Computed values

r2SCAN meta-GGA run on MgRh2Ga4 in P42/mnm finished: color coordinate L* = 74, color coordinate a* = 0.00, b* coordinate in CIELAB colour space = -5, chroma (C*ab) = 5
r2SCAN meta-GGA run on CuRhMg5 in Cmcm finished: color coordinate L* = 82, color coordinate a* = 4, b* coordinate in CIELAB colour space = -2, chroma (C*ab) = 5
r2SCAN meta-GGA run on VMo2Al in Ama2 finished: color coordinate L* = 81, color coordinate a* = 0.00, b* coordinate in CIELAB colour space = -1, chroma (C*ab) = 1
r²SCAN+U run on Cr3YBa2O8 in P4/mmm finished: color coordinate L* = 50, color coordinate a* = -5, b* coordinate in CIELAB colour space = 0.00, chroma (C*ab) = 5
r²SCAN+rVV10 run on KNp2Se6 in Immm finished: color coordinate L* = 55, color coordinate a* = -1, b* coordinate in CIELAB colour space = -3, chroma (C*ab) = 3
r²SCAN+rVV10 run on Sb in Im-3m finished: color coordinate L* = 94, color coordinate a* = 1, b* coordinate in CIELAB colour space = -1, chroma (C*ab) = 1
r2SCAN meta-GGA run on AlIn2La in P4/mmm finished: color coordinate L* = 89, color coordinate a* = -1, b* coordinate in CIELAB colour space = 2, chroma (C*ab) = 2
r2SCAN meta-GGA run on KAuIn3 in I4mm finished: color coordinate L* = 82, color coordinate a* = 3, b* coordinate in CIELAB colour space = 3, chroma (C*ab) = 4
r2SCAN meta-GGA run on Pt3MgCa2Si4 in P-4m2 finished: color coordinate L* = 79, color coordinate a* = 1, b* coordinate in CIELAB colour space = 16, chroma (C*ab) = 16
r2SCAN meta-GGA run on AlTa4C2 in Cmcm finished: color coordinate L* = 77, color coordinate a* = 0.00, b* coordinate in CIELAB colour space = 4, chroma (C*ab) = 4
r2SCAN meta-GGA run on AlZnAu in Fddd finished: color coordinate L* = 93, color coordinate a* = -5, b* coordinate in CIELAB colour space = 21, chroma (C*ab) = 21
r2SCAN meta-GGA run on Nb3Ga2C in P4132 finished: color coordinate L* = 79, color coordinate a* = 0.00, b* coordinate in CIELAB colour space = 6, chroma (C*ab) = 6
r2SCAN meta-GGA run on NbHfAs2Te2 in Imm2 finished: color coordinate L* = 72, color coordinate a* = 1, b* coordinate in CIELAB colour space = -3, chroma (C*ab) = 3
r2SCAN meta-GGA run on Zn3PdCa4 in Pmm2 finished: color coordinate L* = 86, color coordinate a* = -5, b* coordinate in CIELAB colour space = 7, chroma (C*ab) = 9
r2SCAN meta-GGA run on GaMnPt2 in P4/mmm finished: color coordinate L* = 74, color coordinate a* = 3, b* coordinate in CIELAB colour space = 0.00, chroma (C*ab) = 3
r2SCAN meta-GGA run on La4YCu5 in P4/mmm finished: color coordinate L* = 75, color coordinate a* = 1, b* coordinate in CIELAB colour space = -4, chroma (C*ab) = 5
r2SCAN meta-GGA run on EuB6 in Pm-3m finished: color coordinate L* = 56, color coordinate a* = -1, b* coordinate in CIELAB colour space = -10, chroma (C*ab) = 10
r2SCAN meta-GGA run on TlBa4Bi3O12 in C2/m finished: color coordinate L* = 42, color coordinate a* = 1, b* coordinate in CIELAB colour space = -8, chroma (C*ab) = 8
r2SCAN meta-GGA run on Zn3CuLa4 in P4/mmm finished: color coordinate L* = 82, color coordinate a* = -3, b* coordinate in CIELAB colour space = -1, chroma (C*ab) = 4
r2SCAN meta-GGA run on YRuB4 in Pbam finished: color coordinate L* = 72, color coordinate a* = -2, b* coordinate in CIELAB colour space = 0.00, chroma (C*ab) = 2
r2SCAN meta-GGA run on VZrP in Pnma finished: color coordinate L* = 77, color coordinate a* = 2, b* coordinate in CIELAB colour space = 2, chroma (C*ab) = 3
r2SCAN meta-GGA run on TiVW in P4/nmm finished: color coordinate L* = 79, color coordinate a* = 0.00, b* coordinate in CIELAB colour space = 4, chroma (C*ab) = 4
r2SCAN meta-GGA run on LaPdPtSi2 in P4/nmm finished: color coordinate L* = 73, color coordinate a* = 1, b* coordinate in CIELAB colour space = 6, chroma (C*ab) = 6
r2SCAN meta-GGA run on GaMg4Ca5 in P4/mmm finished: color coordinate L* = 82, color coordinate a* = 2, b* coordinate in CIELAB colour space = 3, chroma (C*ab) = 4
r2SCAN meta-GGA run on InRu5Sc2Si2 in P4/mbm finished: color coordinate L* = 74, color coordinate a* = -2, b* coordinate in CIELAB colour space = -3, chroma (C*ab) = 3
r2SCAN meta-GGA run on Ru2NiTi3 in P4/mmm finished: color coordinate L* = 78, color coordinate a* = 2, b* coordinate in CIELAB colour space = -1, chroma (C*ab) = 2
r2SCAN meta-GGA run on YSc4 in I4/mmm finished: color coordinate L* = 74, color coordinate a* = 2, b* coordinate in CIELAB colour space = 4, chroma (C*ab) = 4
r2SCAN meta-GGA run on In9Ru2Ba in P6/mmm finished: color coordinate L* = 81, color coordinate a* = -3, b* coordinate in CIELAB colour space = 2, chroma (C*ab) = 4
r2SCAN meta-GGA run on AgCaSr in Pnma finished: color coordinate L* = 89, color coordinate a* = -2, b* coordinate in CIELAB colour space = 6, chroma (C*ab) = 7
r2SCAN meta-GGA run on AlPtTa2 in Immm finished: color coordinate L* = 78, color coordinate a* = 2, b* coordinate in CIELAB colour space = -1, chroma (C*ab) = 3
r2SCAN meta-GGA run on RuNbCa in P4/nmm finished: color coordinate L* = 74, color coordinate a* = 0.00, b* coordinate in CIELAB colour space = 6, chroma (C*ab) = 6
r2SCAN meta-GGA run on AlHfSc2N in P4/mmm finished: color coordinate L* = 79, color coordinate a* = -4, b* coordinate in CIELAB colour space = -1, chroma (C*ab) = 4